Calculated properties

crystal, symmetry, case, method, remark, result
α-Al2O3, R-3c, "Cl on O's site next to interstitial O, charge 0, spin 1/2, about C1 symmetry, nucleus: Al with 7 O at 1.86 to 2.17 Å, 1.86 Å from the atom with the most spin", PBEsol on HSE06 geometries, this charge is never the stable one, ²⁷Al quadrupolar coupling constant 1.30 MHz; N↑ − N↓ in the atom's Voronoi cell -0.004 electrons
reactant complex of the gas-phase ligand exchange Ru(CH2CHCH2)2(cod) + AlCl3 → Ru(CH2CHCH2)(cod)Cl + Al(CH2CHCH2)Cl2, -, "singlet; cod: 1,5-cyclooctadiene", ωB97X-D3(BJ), -, r(Ru–C) of the scissile bond 2.14 Å; MBO(Ru–C) for the bond broken during the reaction 1.64; r(Al–Cl) of the scissile bond 2.11 Å; MBO(Al–Cl) for the bond broken during the reaction 1.13; d(Ru–Cl) for the bond formed by the reaction 4.86 Å; Mayer bond order (MBO) of the Ru–Cl bond created during the reaction 0.00
amorphous SiO2 surface carrying 4.1 × 10¹⁴ OH/cm², -, "band of the antisymmetric C-H stretch of CH3 bonded to O (6 modes per cell) at the reacting site before the step O-H* + O-Hf(OMe)3* → (O)2Hf(OMe)2* + MeOH (earlier: Hf(OMe)4 monomer binds at O-H and loses OMe as MeOH), simulation cell of 1.5 nm²", r2SCAN+rVV10, "such values missed their lab check in r2SCAN+rVV10; one small patch, and a learned potential made the glass", harmonic wave number of the lowest-energy mode in the band 3047 cm^-1; ω_harm (highest mode of the band) 3066 cm^-1
TiSi2, Fddd, "free-standing 0.87 nm thick (111) film, with a the shortest axis and c the longest, 14 atomic layers, both faces Si-terminated and cut 0.28 Å above the next Si layer, with 4.4 Cl atoms/nm² adsorbed in an ordered layer on the top face, 300 K, current along [10-1]", DFT-r2SCAN, not checked against measurements; for the clean film: partly reconstructed from the ideal cut, ballistic conductance normalized to the clean-film value in the same crystallographic direction 0.924
zircon-type ZrSiO4, -, "aluminum–yttrium defect pair (AlSi–YZr), charge -1, spin 1/2, about Cs symmetry, nucleus: O with 1 Si at 1.63 Å and 2 Zr at 2.13 to 2.31 Å, 2.74 Å from the atom with the most spin, mean of 2 alike", r2SCAN on HSE06 geometries, in a test radical the isotropic part was over 25% off the all-electron value, isotropic hyperfine parameter a for ¹⁷O -7.75 MHz; anisotropic part b of the ¹⁷O hyperfine interaction (A∥ = a_iso + 2b) -7.55 MHz
amorphous indium gallium zinc oxide with an atomic ratio of In:Ga:Zn = 1:3:2, -, "Zn atom (bonded to 4 O; 3.79 Å from the defect) at an O vacancy (charge +2; the missing O was bonded to 1 In, 1 Ga and 2 Zn; nearest metals Ga at 2.0 Å, Zn at 2.1 Å, Zn at 2.5 Å, In at 2.7 Å and Ga at 3.5 Å)", DFT-r2SCAN, such values missed their lab check; a learned potential made the glass; includes a lasting rearrangement of the glass, C_Q(⁶⁷Zn) 20.3 MHz; quadrupolar asymmetry parameter ηQ 0.43
GaMe3 adsorbed on bare amorphous HfO2, -, "coverage 0.84 per nm², intact", r2SCAN+rVV10, "not checked against measurements; one small patch, and a learned potential made the glass", binding energy to the surface (negative if bound) -1.82 eV
aqueous species Fe(C3H2O4)(OH)(H2O)3⁻, -, "octahedral, quintet, ligand bound by 2 carboxyl O; ligand, in any protonation state: malonate", ωB97M-V/SMD//B3LYP-D4 with 12 explicit outer waters, -, total outer-water charge (IAO) -0.31 e
a shorted capacitor of polar (Pca21) HfO2 (001) between Si-ended MoSi2(001) electrodes, -, "8 cation planes thick, tetragonal MoSi2 strained to fit the film, abrupt single-domain model, polarization counted from cubic fluorite, polarized from bottom to top, with one O moved from the film's outermost layer into the electrode at the bottom interface, one per 52 Å², neutral cell, planes counted from the interface that the polarization points away from", r2SCAN+rVV10, not checked against measurements, layer-averaged cation Bader charge (cation layer 7) 2.65 e; layer-averaged cation Bader charge (cation layer 8) 2.40 e
bulk InP (F-43m) in which 3.12% of the indium sites are occupied by boron (impurity density 6.1×10²⁰ cm⁻³), -, "periodically arranged neutral impurities, cell dimensions from r2SCAN+rVV10 for the undoped crystal, no spin-orbit interaction", TASK on r2SCAN geometries, not checked against measurements, number of itinerant carriers in the host bands per dopant 0.00
c-diindium trioxide, -, "nitrogen–tungsten defect pair (NO–WIn), charge +2, C1 symmetry, local vibrational mode: the highest of 6, mainly a stretch of W-N", PBEsol at r2SCAN's lattice, "its lab check passed, but had no case like this", ν_harm 891 cm^-1
(NH2 + H)/Si(100)-(2×1) with one pair on every dimer and all pairs oriented alike along the row, -, "band of the antisymmetric C-H stretch of CH3 bonded to N (the higher in wavenumber of 2 such; 3 modes per cell) at the reacting site after the step N-H* + Hf(NEtMe)4 → N-Hf(NEtMe)3* + HNEtMe, simulation cell of 1.2 nm²", r2SCAN+rVV10, the product may have lower forms, harmonic wave number of the lowest-energy mode in the band 3047 cm^-1; ω_harm (highest mode of the band) 3078 cm^-1; harmonic vibrational frequency for an electric field normal to the surface 3066 cm^-1; harmonic IR band position for light polarized parallel to the surface 3056 cm^-1
"Mg:HfO2, tetragonal P42/nmc, 3.12% cation-site substitution with 1.56% compensating and 1.56% additional uncompensated O-site vacancies", -, "fully relaxed, single Hf31MgO62 SQS", DFT-PBEsol, "the same calculation in r2SCAN+rVV10 missed its lab check; the tetragonal cell is distorted, and is tetragonal only on average; the cell is held, and may deform if free; linear only in small fields; functionals disagree widely", "mean static k value at fixed strain 51.1; lowest principal static κ at fixed strain 20.0; intermediate principal clamped static permittivity ε^S 54.4; maximum principal static dielectric constant, strain-clamped 78.8"
bare rutile GeO2(110), -, "ordered monolayer of the carboxylic acid C13H26O2 (R-COOH → RCOO* + H*, R = dodecyl, H* on a surface anion), 4.2 molecules per nm², 3 per cell", BEEF-vdW on rev-vdW-DF2 geometries, "this kind of calculation missed its lab check; sensitive to the slab's thickness; such changes were mostly too negative; protons moved, so the layer isn't quite the equation's product", WF shift vs. uncoated substrate (flat-band vacuum-level step) -2.44 eV
amorphous oxide of In and Ga in the atomic ratio 1:2, -, "Ga atom (bonded to 4 O; 2.50 Å from the defect) at interstitial H (charge -1; as a hydroxyl; nearest metals Ga at 2.5 Å, Ga at 2.6 Å, In at 2.7 Å, In at 3.2 Å and Ga at 3.2 Å)", DFT-r2SCAN, "not checked against measurements; a learned potential made the glass; metals trap two of the electrons, and in HSE06 such forms are almost never as stable as charge +1; without the cell's charged background, about 0.2 eV higher per unit of positive charge; with the core hole its sign may differ", Ga 1s XPS binding energy shift (initial-state approximation) referenced to the mean of all Ga sites in the defect-free film -0.02 eV; initial-state ΔBE(Ga 1s) vs. the same atom without the defect 0.10 eV
glassy Al3O3N, -, "one Ne atom, at the minimum-energy site of one simulation cell, centre 2.2 Å from the closest atom of the guest-free glass, closest contact Ne···O = 2.36 Å", r2SCAN on r2SCAN+rVV10 geometries, not checked against measurements; a learned potential made the glass, incorporation energy relative to the isolated gas species (negative if bound) 0.70 eV